{"formula": "rock-salt PbSe", "sg": "Fm-3m", "case": "H on Se's site", "xc": "DD-RSH-CAM", "remark": "a further charge may be stable; this method missed its lab check", "highest stable charge [e]": 1, "lowest stable charge [e]": 0.00}
{"formula": "Si-N bond scission by aqueous H3PO4 in Si(OH)3-NHSiH3 (a model cluster for Si3N4)", "case": "4 further explicit waters, etchant at 1 mol/L, associative path", "xc": "PBE0-D3(BJ)/SMD//B3LYP-D4", "remark": "this method missed its lab check; ωB97M-V's Si-N barriers are far below those from measured etch rates", "Gibbs energy barrier at 25 °C (largest rise from the reactants or any minimum reached first) [kJ/mol]": 39.7, "log10 of the Eyring rate per bond in s⁻¹ (25 °C, 1 mol/L of etchant)": 5.8}
{"formula": "Al(CH3)2 on the Al-terminated (110) surface of Al3Ti precovered with 10.0 Cl/nm²", "case": "1.4 nm² cell", "xc": "RPBE//rev-vdW-DF2", "remark": "the same calculation in rev-vdW-DF2 missed its lab check on clean surfaces; the surface itself rearranges; the layer rearranges into a lower form than its reference; an adsorbed state may be short-lived; may include a further rebuilding of the surface", "formation energy (against Al(s), CH4(g) and H2(g)) [eV]": 0.86}
{"formula": "rearranged bare monoclinic ZrO2(001) after adsorption of 5.6 HBr/nm²", "case": "1.07 nm² cell", "xc": "rev-vdW-DF2//r2SCAN+rVV10", "remark": "a rebuilt layer, which a real surface needn't reach", "shift of the vacuum level from the unmodified surface (against the potential deep in the slab) [eV]": 0.25}
{"formula": "lanthanum and vanadium co-doped ZrO2, monoclinic P21/c polymorph, 6.25% and 6.25% of cation sites respectively", "case": "stress-free, one quasi-random Zr28La2V2O64 cell", "xc": "HSE06 on r2SCAN+rVV10 geometries", "remark": "not checked against measurements", "calculated band gap (counting any defect levels) [eV]": 3.54}
{"formula": "Cl at an interstitial site in amorphous In-Ga-Zn oxide (In:Ga:Zn = 2:3:1 at. ratio)", "case": "charge -1, as a chloride ion, with Cl bonded to Zn at 2.40 Å, In at 2.50 Å", "xc": "r2SCAN", "remark": "a learned potential made the glass", "highest harmonic wavenumber of the defect's atoms, with the host held [cm-1]": 272, "Bader charge of that Cl [e]": -0.65}
{"formula": "the reactant complex of the gas-phase protolysis ReCl5 + N2H4 → Re(NH2NH)Cl4 + HCl", "case": "triplet", "xc": "ωB97X-V", "total Hirshfeld charge on the first reactant's atoms [e]": -0.28, "net spin population on the first reactant's atoms": 1.99}
{"formula": "SiO2(101) (α-cristobalite, 4.9 single silanols/nm²)", "case": "band of the antisymmetric deformation of CH3 bonded to N (8 modes per cell) at the reacting site after the step Hf-O-H* + SiH(NMe2)3 → Hf-O-SiH(NMe2)2* + HNMe2 (earlier: HfCl4 binds at O-H and loses Cl as HCl, then H2O replaces the grafted group's Cl with OH, releasing HCl (three times)), 1.6 nm² cell", "xc": "PBEsol", "remark": "such values missed their lab check in r2SCAN+rVV10; the product may have lower forms", "harmonic wavenumber (intensity-weighted mean) [cm-1]": 1424}
{"formula": "bimolecular gas-phase exchange W(CH3)3Cl3 + Al(CH3)3 → W(CH3)4Cl2 + Al(CH3)2Cl", "xc": "PBE0-D3(BJ)//ωB97X-D3(BJ)", "remark": "not checked against measurements", "reaction enthalpy at 298 K [kJ/mol]": -56.9}
{"formula": "the aqueous cleavage of the Si-N bond of Si(CH3)(NH2)2-NHSiH3 (a cluster model of SiCN) by H2PO4⁻", "case": "3 further explicit waters, etchant at 1 mol/L, associative path", "xc": "ωB97M-V/SMD//B3LYP-D4", "remark": "this method missed its lab check; probably overstates the barrier, as another protonated group would leave first; ωB97M-V's Si-N barriers are far below those from measured etch rates", "gas-phase electronic part of the Gibbs energy barrier at 25 °C [kJ/mol]": 59.5, "continuum solvation part of the Gibbs energy barrier at 25 °C [kJ/mol]": -18.1, "zero-point part of the Gibbs energy barrier at 25 °C [kJ/mol]": -3.9, "thermal enthalpy part of the Gibbs energy barrier at 25 °C [kJ/mol]": -2.1, "entropic (-TΔS) part of the Gibbs energy barrier at 25 °C [kJ/mol]": 3.4}
{"formula": "cubic diamond (C)", "case": "Pd(C), charge 0, spin 1, about C3v symmetry, nucleus: C with 4 C at 1.54 to 1.56 Å, 2.95 Å from the atom with the most spin, mean of 3 alike", "xc": "DD-PBE0 on HSE06 geometries", "isotropic ¹³C hyperfine coupling a [MHz]": 7.44, "axial ¹³C hyperfine coupling b (A∥ = a + 2b) [MHz]": -0.56, "net spin on the atom (in its Voronoi cell) [electrons]": 0.018}
{"formula": "bare β-Si3N4(10-10)", "case": "etch step HF(g) → F (on 1 Si) + H (on 1 N), with the surface's N-Si parted (HF splitting its H-F bond, starting over Si and N), 1.32 nm² cell", "xc": "RPBE//r2SCAN+rVV10", "remark": "not checked against measurements", "adsorption energy before reaction (negative if bound) [eV]": -0.31, "reaction energy (from the separated reactants to the product) [eV]": -2.26}
{"formula": "Ni", "sg": "Fm-3m", "case": "in tension along [111], other stresses relaxed", "xc": "PBEsol", "true tensile stress (at 1% tensile strain) [GPa]": 3.64, "true tensile stress (at 2.5% tensile strain) [GPa]": 8.68, "true tensile stress (at 5% tensile strain) [GPa]": 16.1, "true tensile stress (at 7.5% tensile strain) [GPa]": 22.4, "true tensile stress (at 10% tensile strain) [GPa]": 27.4, "true tensile stress (at 12.5% tensile strain) [GPa]": 31.3}
{"formula": "GaP (F-43m) with Te on 3.12% of the P sites (7.7×10²⁰ cm⁻³)", "case": "periodic array of neutral dopants, at the undoped r2SCAN lattice, no spin-orbit coupling", "xc": "r2SCAN", "remark": "not checked against measurements", "dopant scattering potential for electrons (rms matrix element times cell volume, between states 1.15 Å⁻¹ apart and 0.03 eV from the band edge) [eV Å³]": 98}
{"formula": "P42/mnm phase of SnO2 in which phosphorus substitutes for 2.08% of the tin atoms (5.7×10²⁰ dopants per cm³)", "case": "periodic array of neutral dopants, at the undoped r2SCAN lattice, no spin-orbit coupling", "xc": "LAK on r2SCAN geometries", "remark": "not checked against measurements", "Fermi level above the conduction band edge [eV]": 0.869}
{"formula": "amorphous In-Ga-Zn-O (In:Ga:Zn = 1:1:2)", "case": "O atom (bonded to 1 In and 2 Ga; 3.49 Å from the defect) at two interstitial H from a split H2 (charge 0; as one H on metal and a hydroxyl; the metals nearest to either H are Zn at 1.6 Å, Zn at 2.5 Å, In at 2.6 Å, In at 2.6 Å and In at 2.8 Å)", "xc": "r2SCAN", "remark": "such values missed their lab check; a learned potential made the glass", "quadrupole coupling C_Q of ¹⁷O [MHz]": 6.35, "field-gradient asymmetry η": 0.11}